Calculated properties

| Crystal | Space group | Theory | Calculated energy gap [eV] | measured |
|---|---|---|---|---|
| tetragonal PbF2 | I4/mmm | G0W0 with spin-orbit coupling | 5.0 | PbF2 (cubic, Fm-3m): band gap 5.0 eV |
| orthorhombic B6P | Cmce | hybrid DFT (HSE06) | 3.6 | B6P (rhombohedral, R-3m): band gap 3.4 eV (298 K, indirect) |
| cubic Ga3HgAgSb4 | P-43m | r²SCAN+rVV10 | 0.0 | - |
| trigonal Zr6InCsF26 | P3m1 | r²SCAN+rVV10 | 3.9 | - |